formula	space group	theory	remark	result	lab value
tetragonal Bi$_2$AuLa	I4/mmm	r2SCAN+rVV10	-	interband imaginary permittivity ε″ at 3 eV 14; interband imaginary permittivity ε″ at 5 eV 6.5	-
monoclinic V$_2$FeBa$_2$O$_9$	P2$_1$/m	r2SCAN+U	-	nearest-neighbour bond length d(V–O) 1.66 angstrom; nearest-neighbour bond length d(Fe–O) 1.83 angstrom; nearest-neighbour bond length d(Ba–O) 2.67 angstrom	-
hexagonal In$_3$Fe$_2$Zr$_3$	P$\bar{6}$2m	r2SCAN meta-GGA	-	N(E$_F$) 0.40 per eV per atom	-
orthorhombic AlRh$_5$Hf$_2$	Pbam	r2SCAN meta-GGA	-	bare plasma frequency ω$_{pl}$ 3.15 eV; Fermi velocity v$_F$ (rms) 3.24 ×10⁵ m/s; electrical resistivity times electron MFP 17.5 ×10⁻¹⁶ Ω m²; minimum plasma frequency 2.44 eV; maximum plasma frequency 3.53 eV; best-axis ρλ 14.4 ×10⁻¹⁶ Ω m²	-
tetragonal TaMnCu$_6$S$_8$	P$\bar{4}$m2	r2SCAN meta-GGA	-	C11 75.4 GPa; C12 35.5 GPa; C13 18.4 GPa; C33 93.7 GPa; C44 19.6 GPa; C66 36.2 GPa	-
orthorhombic In$_2$Cu$_3$Ba	Cmcm	r2SCAN meta-GGA	-	energy width ΔE of the hyperbolic window 0.00 eV; average interband dielectric loss factor ε″ over the 800–2500 nm band 44	-
La4SiBiTe2	P2/m	r2SCAN+rVV10	-	resistivity–mean free path product along the worst axis 34.7 ×10⁻¹⁶ Ω m²	-
tetragonal Ir$_2$Am$_2$SrBa$_3$O$_{12}$	P$\bar{4}$	r2SCAN meta-GGA	-	mean atomic volume 15 Å^3/atom	-
monoclinic V$_2$Fe$_2$O$_7$	C2/m	r2SCAN+U	-	magnetic moment 0.0 μ_B/atom	-
hexagonal SnZr$_4$C$_2$Te	P$\bar{6}$m2	r2SCAN meta-GGA	-	interband imaginary permittivity ε″ at 3 eV 12; interband imaginary permittivity ε″ at 5 eV 11	-
orthorhombic SnInAg	Ima2	r2SCAN meta-GGA	-	shear modulus G 15.4 GPa; Young's modulus 42.7 GPa; Poisson ratio (ν) 0.38; theoretical density 8.24 g/cm3; bulk modulus 61.6 GPa; elastic anisotropy (universal index) 0.34	-
monoclinic PaTlCl$_6$	C2/m	r2SCAN+rVV10 shifted to the HSE06 gap	-	n(0) 1.89; optical permittivity ε$_{opt}$ 3.56; real refractive index (589 nm) 1.94; Δn(λ → ∞) 0.026; optical anisotropy Δn (589 nm) 0.029; ν$_d$ 24	-
hexagonal TiSc$_3$	P6$_3$/mmc	r2SCAN meta-GGA	-	formation energy per atom 0.1 eV atom⁻¹	-
triclinic BiSn$_8$Ba$_2$	P$\bar{1}$	r2SCAN meta-GGA	-	shear modulus G 18.3 GPa; Young's modulus 47.5 GPa; Poisson ratio (ν) 0.30; theoretical density 6.86 g/cm3; bulk modulus 38.3 GPa; elastic anisotropy (universal index) 0.43	-
cubic GaCo$_4$Hf	F$\bar{4}$3m	r2SCAN meta-GGA	-	per-atom electron population of the occupied Ga(4p) states 2.7; Ga 4p-band center vs. E$_F$ (occupied states) -3.82 eV	-
cubic MoSrBa$_2$O$_6$	Fm$\bar{3}$m	r2SCAN meta-GGA	-	convex hull distance ΔE$_{hull}$ 24 meV/atom; atomization energy per atom 5.70 eV atom⁻¹; theoretical density 5.79 g/cm3	-
rhombohedral AlZn$_2$Au$_4$Y	R$\bar{3}$m	r2SCAN meta-GGA	-	absorption cross section per particle volume (C$_{abs}$/V) for a small sphere immersed in water, 400 to 700 nm 17 μm²/μm³; absorption cross section per particle volume (C$_{abs}$/V) for a small sphere immersed in water, 700 to 1350 nm 2.9 μm²/μm³	-
tetragonal MgY$_3$	P4/mmm	r2SCAN meta-GGA	-	real permittivity ε′ at 633 nm -0.70; imaginary permittivity ε″ at 633 nm 17	-
triclinic CuTiF$_6$ (copper(II) hexafluorotitanate)	P$\bar{1}$	r2SCAN meta-GGA	-	C24 -10.7 GPa; C25 4.8 GPa; C26 -3.9 GPa; C34 14.7 GPa; C35 -5.0 GPa; C36 -4.0 GPa	-
orthorhombic HfCrCuS$_4$	Imma	r2SCAN meta-GGA	-	absolute value of the nuclear quadrupole coupling constant of chromium 4.18 MHz; highest ν$_{NQR}$(Cr) 2.27 MHz; hafnium electric field gradient (V$_{zz}$) 3.65 ×10²¹ V/m²; asymmetry parameter of the electric field gradient at Hf 0.21; absolute value of the nuclear quadrupole coupling constant of hafnium 297 MHz; highest ν$_{NQR}$(Hf) 63.4 MHz	-
orthorhombic AlZr$_4$C$_2$	Cmcm	r2SCAN meta-GGA	-	C44 82.0 GPa; C55 118 GPa; C66 140 GPa	-
β-K2SO4-type potassium selenate	-	r2SCAN meta-GGA	elastically unstable	theoretical density 3.10 g/cm3	density 3.07 g/cm³ (298 K)
monoclinic Np$_2$LiNa$_3$N$_6$	C2/m	r2SCAN shifted to the HSE06 gap + SOC	-	refractive index at 589 nm at 9° to the c axis 2.33; principal refractive index at 589 nm (axis close to the bc-plane normal) 3.05; RI at 589 nm (along b) 3.67	-
orthorhombic CrV$_2$Si	Ama2	r2SCAN meta-GGA	-	C44 162 GPa; C55 122 GPa; C66 125 GPa	-
monoclinic C$_8$H$_{18}$N$_4$O$_6$	P2$_1$/c	r2SCAN+rVV10	-	convex hull distance ΔE$_{hull}$ 127 meV/atom; atomization energy per atom 4.41 eV atom⁻¹; theoretical density 1.51 g/cm3	-
orthorhombic Ni$_2$Pr$_2$I	Cmcm	r2SCAN+rVV10	-	shortest Ni–Ni distance 2.34 angstrom; nearest-neighbour bond length d(Pr–Ni) 2.87 angstrom; nearest-neighbour bond length d(Pr–I) 3.43 angstrom	-
triclinic NiAg$_2$GeS$_4$	P1	r2SCAN shifted to the HSE06 gap	-	calculated absorption onset relative to the band gap 0.23 eV; direct absorption onset at α = 10 μm⁻¹ 2.27 eV; optical absorption coefficient for vertical transitions at a wavelength of 589 nm 3.0 per μm; ideal solar cell efficiency η (thickness L = 0.5 μm, direct absorption) 20.8 %	-
NiFe2I6Br2	P-3	r2SCAN+U+rVV10 shifted to the HSE06 gap	-	n(0) 2.30; optical permittivity ε$_{opt}$ 5.28; real refractive index (589 nm) 2.86; Δn(λ → ∞) 0.070; optical anisotropy Δn (589 nm) 0.225; direct absorption onset at α = 1 μm⁻¹ 2.19 eV	-
CaScIn2	P4/mmm	r2SCAN meta-GGA	-	average interband dielectric loss factor ε″ over the 800–2500 nm band 25	-
monoclinic Mo$_2$Co$_2$NaO$_{10}$H$_3$	C2/m	r2SCAN+U	-	Pugh's ductility index (B/G) 1.92; longitudinal sound velocity v$_L$ 5.17 km/s; sound velocity v$_T$ (shear mode) 2.87 km/s; average sound velocity 3.19 km/s; characteristic Debye temperature Θ 424 K; minimum lattice thermal conductivity 1.2 W m⁻¹ K⁻¹	-
monoclinic Mo$_2$W$_2$V	C2/m	r2SCAN meta-GGA	-	shortest Mo–Mo distance 2.67 angstrom; nearest-neighbour bond length d(V–W) 2.69 angstrom	-
monoclinic BiTlBr$_4$	C2/c	r2SCAN+rVV10	-	electron effective mass m* 0.59 m_0	-